First-principles data

amorphous multicomponent oxide with In, Ga and Zn cations in a mole ratio of 3:1:1, Ga atom (bonded to 4 O; 2.65 Å from the defect) at interstitial H (charge +1; as a hydroxyl; nearest metals In at 2.6 Å, Ga at 2.7 Å, In at 2.7 Å, In at 2.9 Å and In at 3.0 Å) / HSE06 on r2SCAN geometries (remark: such values missed their lab check; a learned potential made the glass) / C_Q(⁷¹Ga) -13.5 MHz
the aqueous cleavage of the Si-O bond of Si(OH)F2-OSi(OH)3 (a cluster model of SiO2) by HF with H3PO4, 3 further explicit waters, etchant at 1 mol/L, its parts already together, associative path / ωB97M-V/SMD//B3LYP-D4 (remark: this method missed its lab check) / gas-phase ΔE$_{el}$ part of the activation Gibbs energy at 25 °C -80.5 kJ/mol / continuum solvation correction ΔΔG_solv to the free-energy barrier at 25 °C 37.4 kJ/mol / zero-point vibrational energy (ZPVE) contribution to the Gibbs energy of activation at 25 °C 16.9 kJ/mol / thermal enthalpy part of the Gibbs energy barrier at 25 °C -5.5 kJ/mol / −TΔS‡ at 25 °C 69.1 kJ/mol
zirconium segregated at the Cu(111)∥Al-terminated wz-AlN(0001) coincidence interface, area per solute 0.72 nm², supercell with 13:9 surface cells, rotation angle 13.9°, in-plane strains in AlN of -2.2% and -2.2% / r2SCAN (remark: not checked against measurements; an idealized interface, with no sites tried inside the AlN; the conductor would break within itself first) / ΔE$_{seg}$^s, bulk Cu substitutional site → Cu fracture surface (negative if segregation is favored) -0.37 eV
ZrF$_4$(C$_2$H$_4$) → ZrF$_3$(C$_2$H$_4$) + F (gas phase) / CCSD(T)//ωB97X-D3(BJ) (remark: not checked against measurements) / D_0 6.13 eV
Co(PF$_3$)$_4$ adsorbed on (100)-oriented, Co/Si-terminated CoSi after prior adsorption of 5.1 P atoms per nm², slab cell with a surface area of 1.56 nm² / rev-vdW-DF2 (remark: this method missed its lab check on clean surfaces; the surface itself rearranges; an adsorbed state may be short-lived; it binds differently on the clean surface) / change in E$_{ads}$ with respect to the pristine surface (positive = less strongly bound) 0.67 eV
amorphous In2O3, O atom (bonded to 4 In; 2.78 Å from the defect) at an O vacancy holding one H (charge +1; as H on metal; the missing O was bonded to 4 In; nearest metals In at 2.3 Å, In at 2.4 Å, In at 2.5 Å, In at 2.6 Å and In at 3.5 Å) / HSE06 on r2SCAN geometries (remark: such values missed their lab check; a learned potential made the glass) / C_Q(¹⁷O) 2.95 MHz
diamond cubic Si [Fd-3m], Au on Si's site next to interstitial vanadium (V, which isn't a vacancy), charge +1, spin 1/2, about C2v symmetry, nucleus: Si with 4 Si at 2.36 to 2.37 Å, 7.07 Å from the atom with the most spin, mean of 2 alike / HSE06 (remark: the ground state is unsure; may be spin-contaminated; the isotropic part lacks core polarization) / ²⁹Si isotropic hyperfine coupling constant 25.3 MHz / ²⁹Si anisotropic HFCC A$_{aniso}$ (A∥ = A$_{iso}$ + 2A_aniso) 4.48 MHz
B_Si associated with H near the interface between SiO$_2$ and Si(001), model 3, at a depth of 3.5 Å in the Si from interface 1 / r2SCAN (remark: one site in one model; shallow levels aren't counted) / equilibrium charge state at E$_F$ = E$_{VBM}$ of Si 0.00 e / q at E$_F$ = E$_{CBM}$ of Si -1 e